First-principles data

When an overlayer of C6H6 on the Si-terminated hexagonal MoSi2(10-11) surface (simulation cell of 1.78 nm² in the surface plane) is calculated with rev-vdW-DF2 (remark: not checked against measurements), the mean energy of adsorption per adsorbed species at 3.9 nm⁻² (more negative = stronger binding, zero = unbound) is -0.45 eV.
We ran r2SCAN + T-matrix and Boltzmann transport on Fe_i in aluminium nitride (isotropic average, defect density 1e20 cm-3, +1 charge state, 3 unpaired spins, electron-phonon scattering not included) (remark: this method missed its lab check on dopants that give free carriers; the defect's scattering is probably a little low; leaves out scattering by the defect's spin or reorientation) and found that its lattice thermal conductivity reduction at 300 K is 57 % and its additional thermal resistivity at 300 K is 3.9 m K/kW.
When the gas-phase dissociative ionization e⁻ + Si2H5(NiPr2) → SiH3SiH2NCH(CH3)2⁺ (rearranged) + iPr + 2 e⁻ (parent molecule: (diisopropylamino)disilane) is calculated with r2SCAN-D4//ωB97X-D3(BJ) (remark: not checked against measurements), the thermochemical threshold at 0 K is 7.72 eV.
When TiI4* + AlCl3* → AlCl3I* + TiI3* on Al3Ti(110) (Al termination) is calculated with RPBE//rev-vdW-DF2 (remark: this method puts whole depositions too far uphill), the reaction energy for separately adsorbed reactants and products is 0.49 eV.
When tricarbonyl(trimethylenemethane)ruthenium adsorbed on a full inhibitor layer of ethanol (bound by EtOH + OH* → C2H5O* + H2O; 5.9 per nm²), less one molecule per cell, on OH-terminated amorphous HfO2 (6.7 OH nm⁻²) (lateral cell area: 1.19 nm²) is calculated with ωB97M-V//r2SCAN+rVV10 (remark: not checked against measurements; one patch of a glass that a learned potential made), the adsorption energy of the intact molecule, negative when bound is -0.75 eV.
We ran RPBE-D3//r2SCAN+rVV10 on benzene adsorbed on α-quartz SiO2(0001) with 9.7 geminal silanols per nm² (associative (non-dissociative) adsorption at 0.70 nm⁻²) (remark: the same calculation in r2SCAN+rVV10 missed its lab check) and found that its adsorption energy (negative if bound) is -0.32 eV.
We ran r²SCAN on Co migration by the vacancy mechanism in Ru in P63/mmc (on Ru's site, paired with a vacancy of Ru) (remark: this method missed its lab check on differences between solutes) and found that its activation energy of diffusion with equilibrium vacancies is 4.71 eV and its extrinsic diffusion activation energy (fixed vacancy concentration) is 1.89 eV.
When an In atom (with a share of the trapped electrons; neighbours O at 2.09, 2.31, 2.35 and 2.45 Å; nearest metal Ga at 2.82 Å; 1.87 Å from the defect) at an O vacancy (charge 0; the missing O was bonded to 1 In and 2 Ga; nearest metals Ga at 1.7 Å, In at 1.9 Å, Ga at 2.4 Å, In at 3.3 Å and Ga at 3.4 Å) in amorphous InGaZnO4 cooled from the melt at 3 K/ps is calculated with r²SCAN (remark: not checked against measurements; a learned potential made the glass; with the core hole its sign may differ), the initial-state In 1s core-level shift (CLS) from the mean In binding energy in the defect-free film is 0.60 eV and the initial-state ΔBE(In 1s) vs. the same atom without the defect is 0.05 eV.
When iron at the [1-10] tilt Σ3 (111) symmetric coincidence-site-lattice grain boundary in BCC Mo (1 solute atom per 0.69 nm²) is calculated with r²SCAN (remark: not checked against measurements), the ΔE_seg,FS from substitutional bulk Mo, minimum-energy site on either fracture surface, negative if bound is -0.62 eV.
When rupture of the Si–O bond of Si(OH)F2-OSiH3 (a molecular model of SiO2) on water attack assisted by 1,2-diaminoethane in aqueous medium (with 3 extra explicit water molecules and 1 M etchant, via an associative route) is calculated with ωB97M-V/C-PCM//B3LYP-D4 (remark: this method missed its lab check), the G(reactant complex) − G(separated reactants) at 25 °C is -14.9 kJ mol⁻¹, the free energy of TS1 (Si–O formation with H transfer) relative to the isolated reactants at 25 °C is 17.2 kJ mol⁻¹, the relative Gibbs energy of the intermediate adduct (25 °C, separated reactants taken as zero) is -2.8 kJ mol⁻¹, the ΔG_TS2 relative to the free reactants (Si-O breaking, T = 25 °C) is 21.3 kJ mol⁻¹ and the Gibbs free energy of the product complex relative to the separated reactants at 25 °C is -7.4 kJ mol⁻¹.
When the asymmetric 43.1° grain boundary (3 -15 5)/(13 -9 3) (Σ37) in fcc Ir is calculated with r²SCAN, the largest interstitial void radius (void center to nearest nucleus) is 2.26 Å.
We ran optB88-vdW//rev-vdW-DF2 on the reaction AlH(N(CH3)2)* → Al(N(CH3)2)* + H* on Al-terminated γ-TiAl(110) (remark: the same calculation in rev-vdW-DF2 missed its lab check; no saddle, as the path falls straight to the products) and found that its proposed-path barrier height above the adsorbed initial state is 0.30 eV.
We ran DFT-LDA on the polar Pca2₁ phase of ZrO2 with 3.12 cat.% Sr and 3.12 cat.% W (mechanically free, single Zr30SrWO64 SQS, monodomain, long axis as 1, polarization as 3, sign of P taken from the fluorite reference) (remark: not checked against measurements) and found that its piezoelectric stress coefficient e33 is -1.90 C/m², its piezoelectric stress coefficient e31 is -1.53 C/m², its piezoelectric stress coefficient e32 is -1.71 C/m², its piezoelectric stress coefficient e15 is -0.19 C/m² and its piezoelectric stress coefficient e24 is 0.81 C/m².
When interstitial B in CoSi2 in Fm-3m is calculated with PBEsol + defect scattering theory (remark: not checked against measurements), the residual resistivity per atomic percent in the dilute limit is 8.15 μΩ cm per at.%.
When the electron-induced dipolar dissociation of gaseous Co(O)H into O⁻ and CoH⁺ is calculated with r2SCAN-D4//ωB97X-D3(BJ) (remark: not checked against measurements), the thermochemical threshold at 0 K is 11.12 eV.
We ran PBEsol + a Boltzmann size-effect model on Rh2P in Fm-3m (averaged over orientations, single crystal with fully diffuse surfaces) (remark: not checked against measurements; its bulk resistivity comes from a calculation that missed its lab check) and found that its thin-film resistivity at 295 K and 5 nm thickness is 11.8 μΩ cm, its thin-film resistivity at 295 K and 10 nm thickness is 8.11 μΩ cm, its thin-film resistivity at 295 K and 20 nm thickness is 6.02 μΩ cm and its thin-film resistivity at 295 K and 50 nm thickness is 4.65 μΩ cm.
When hydrogen interstitial near the heterointerface of an amorphous SiO2 film on amorphous InGaZnO4 (0.9 Å deep in the amorphous InGaZnO4 measured from interface #1, number of bonds: 1 to O for charge +1 e, 2 to Ga for charge -1 e) is calculated with TASK (remark: one site in one model; one charge is only metastable; the same calculation in HSE06 missed its lab check), the +1/0 trap level above the valence band edge of amorphous InGaZnO4 is 4.79 eV.
When [0001](11-20) slip in hafnium diboride in P6/mmm, hexagonal (cut between adjacent atomic planes with a spacing of 1.57 Å) is calculated with PBEsol on r2SCAN geometries (remark: not checked against measurements), the unstable stacking fault energy γ_usf with relaxation only normal to the slip plane is 3761 mJ/m².
We ran LDA on r2SCAN+rVV10 geometries on Ce-for-Hf substitution at the (100)-plane 180° ferroelectric domain wall in o-phase (Pca2_1) Hf0.5Zr0.5O2 (with the tetragonal pattern reversed and the polar layers in register, cations ordered in planes that alternate along c, charge 0, defect at (0, 0, 0) of the non-polar parent's cell, one defect per 51 Å² of wall) (remark: not checked against measurements; the wall slides freely from some places) and found that its E_b to the domain wall (positive if attractive) is 0.229 eV.
When C_B in cubic boron monophosphide (defects of charge +1, ignoring scattering from mobile carriers) is calculated with PBEsol (partly with r2SCAN force constants) + T-matrix and Boltzmann transport (remark: the same calculation in r2SCAN missed its lab check on dopants that give free carriers), the critical defect density n_c for a 10% loss of lattice thermal conductivity (LTC) at 300 K is 1.9e+20 cm⁻³.
We ran HSE on chlorine interstitial defect in amorphous In-Ga-Zn oxide of metal composition In:Ga:Zn = 10:1:1 (mean over sites, E_F = E_CBM, vs. ½Cl2) (remark: a learned potential made the glass; not checked against measurements) and found that its formation energy in charge state -1 is -0.50 eV.
We ran GGA-PBEsol on Cu_i migration in theta-aluminium oxide (path: the lowest for long-range travel along one line, charge +1) (remark: not checked against measurements) and found that its lowest eigenvalue of the saddle-point elastic dipole tensor relative to the orientation-averaged ground state (positive for lattice expansion) is -1.1 eV, its intermediate principal value of the saddle-point elastic dipole tensor relative to the orientation-averaged ground state (positive = expansive) is -0.7 eV and its max. principal value of the migration dipole tensor, transition state minus orientational average of the ground state (> 0 for expansion) is 0.3 eV.
We ran r2SCAN+rVV10 on a Cl atom (bonded to 3 W of the surface) of reacted HfCp2Cl2 (split into C10H9ClHf (on W), H (on W) and Cl (on W)) on clean W(110) (0.88 nm⁻² coverage) (remark: other products may be lower) and found that its closest Cl–W contact distance to the surface is 2.52 Å, its d_max(Cl–W) to the surface is 2.62 Å and its vertical offset Δz from the highest non-H atom of the pre-adsorption surface is 1.9 Å.
We ran r²SCAN on O_N in β-trisilicon tetranitride in P6_3/m, hexagonal (at the N site with 3 Si neighbors (average distance 1.73 Å), spin moment 1 μB in the 0 charge state and 0 μB in the -1 charge state) (remark: one charge is never the lowest (negative U)) and found that its offset ΔQ of the potential energy curve minima for charge states 0 and -1 is 1.96 amu^½ Å and its largest atomic displacement between the 0 and -1 charge states is 0.34 Å.